First-principles data

compound & case & method & remark & total energy minus the energies of bulk rutile (P42/mnm) and isolated H2O at 0 K [meV per cation] \\
\hline
a free-standing (100) film of 6 cation layers cut from rutile (P42/mnm) TiO2 & 2×2 cell, with 5 H2O taken up on each face per 54 Å² cell & PBEsol on r2SCAN+rVV10 geometries & not checked against measurements; these methods wrongly put other TiO2 phases below rutile & -163.3 \\
a free-standing (101) film of 6 cation layers cut from rutile (P42/mnm) GeO2 & 2×1 cell, with 2 H2O taken up on each face per 46 Å² cell & one-shot HSE06 on r2SCAN+rVV10 orbitals and geometries & not checked against measurements & 139.8 \\